Simulation summary

r2SCAN run on Ru3Al2Si in Cmmm finished: longest center-to-vertex distance in the Si coordination polyhedron = 2.561 Å